r2SCAN meta-GGA predicts that BaSeAsPO8 in Cm (remark: doubtful: the cell and its end members may not have kept one structure) has a formation energy referenced to the C2/m phases of BaSeP2O8 and BaSeAs2O8 of 1.820 meV per atom.